{"formula": "Ba6Sr2MgCa3", "sg": "Imm2", "xc": "r2SCAN meta-GGA", "volume [Å³ per atom]": 52}
{"formula": "Al3P2As", "sg": "I-4m2", "xc": "WC", "remark": "doubtful", "mean electron effective mass [electron masses]": 0.32}
{"formula": "spinel magnesium orthogermanate", "xc": "sX-LDA", "calculated smallest direct gap [eV]": 4.979, "experiment": "Mg2GeO4 (spinel, Fd-3m): optical gap = 5.1 eV (film, spectroscopic ellipsometry)"}
{"formula": "Sr2MgTeO6", "sg": "C2/m", "case": "at the lattice parameters of Sr2PdTeO6", "xc": "r2SCAN meta-GGA", "calculated smallest direct gap [eV]": 2.901}
{"formula": "CrNi5", "sg": "Cmmm", "xc": "LDA+SOC", "calculated band gap [eV]": 0.0}
{"formula": "MgZn5Te6", "sg": "P3m1", "case": "-0.8% biaxial strain in the (10-10) plane", "xc": "DFT (PBEsol)", "remark": "without LO-TO splitting", "highest zone-center phonon frequency [cm⁻¹]": 292}
{"formula": "YSi2 (yttrium disilicide)", "sg": "P6/mmm", "case": "uniaxial [1-100] strain of +3.6%, laterally clamped", "xc": "DFT (PBEsol)", "remark": "without LO-TO splitting", "highest zone-center phonon frequency [cm⁻¹]": 379}
{"formula": "La2CrNiO6", "sg": "R-3", "xc": "DFT (PBEsol)", "elastic constant C13 [GPa]": 129.5, "elastic constant C33 [GPa]": 287.9, "elastic constant C44 [GPa]": 60.19, "largest spin moment on one atom [μB]": 1.845, "Poisson's ratio (Hill average)": 0.356, "longitudinal speed of sound in a polycrystal [km/s]": 6.102}
{"formula": "Ca2SnI6", "sg": "C2/m", "xc": "mTASK", "calculated smallest direct gap [eV]": 3.717}
{"formula": "LuCuSe2", "sg": "R-3m", "xc": "DFT (PBEsol)", "lowest optical phonon at the zone centre (negative if imaginary) [cm⁻¹]": 55.28}
{"formula": "Ti2V4CN5", "sg": "P3m1", "case": "at the lattice parameters of Ti2W4CN5", "xc": "HSE06 hybrid DFT", "density of states within about 0.4 eV of the Fermi level [states/eV per atom]": 0.138, "spin polarisation near the Fermi level [%]": -31.29, "largest spin moment on one atom [μB]": 0.949}
{"formula": "TiSi6C7", "sg": "R3m", "xc": "PET-OMAD-S (machine-learned potential)", "formation energy [eV per atom]": -0.2}